Simulation summary

crystal & space group & system & theory & work function [eV] & experimental value \\
\hline
Cu (111) surface & Fm-3m & 4.2-Å-thick slab & RPBE & 4.56 & work function 4.94 eV (single crystal, (111) face, clean surface) \\